DFT results

With DFT-r2SCAN, we obtain for CaNiGe₂ in Cmcm an average partial charge on calcium by Bader partitioning of 1.40 e, an average partial charge on nickel by Bader partitioning of -0.50 e and an average partial charge on germanium by Bader partitioning of -0.45 e.
With r2SCAN+U, we obtain for CsVF3 in Pm-3m an average partial charge on cesium by Bader partitioning of 0.90 e, an average partial charge on vanadium by Bader partitioning of 1.63 e and an average partial charge on fluorine by Bader partitioning of -0.84 e.